| Compound | Symmetry | Functional | Computed lowest direct bandgap [eV] | observed |
|---|---|---|---|---|
| stannite-type Cu2ZnSiTe4 | - | B3LYP | 1.243 | band gap = 1.47 eV (tetragonal) |
| C10H8Br2F2Sb2Pt | P-1, triclinic | HSE06+D3 | 0.956 | - |